DFT results

| Compound | Symmetry | System | Functional | Remark | Result |
|---|---|---|---|---|---|
| 4H-silicon carbide | - | point defect Os_Si, 4H polytype, charge +1, spin 1/2, on the quasi-cubic site of Si, about Cs symmetry, nucleus: C with 4 Si at 1.87 to 1.89 Å, 4.38 Å from the atom with the most spin, mean of 2 alike | PBEsol on HSE06 geometries | - | isotropic ¹³C hyperfine coupling constant 1.87 MHz; anisotropic ¹³C HFC A_aniso (A∥ = A_iso + 2A_aniso) 1.06 MHz; net unpaired spin inside the atomic Voronoi polyhedron 0.009 electrons |
| carbon | Fd-3m | S_C–S_C complex, charge +1, spin 1/2, about C2h symmetry, nucleus: C with 4 C at 1.51 to 1.56 Å, 2.56 Å from the atom with the most spin, mean of 4 alike | r2SCAN on HSE06 geometries | in a test radical the isotropic part was over 25% off the all-electron value | isotropic ¹³C hyperfine coupling constant 9.84 MHz; anisotropic ¹³C HFC A_aniso (A∥ = A_iso + 2A_aniso) 1.71 MHz |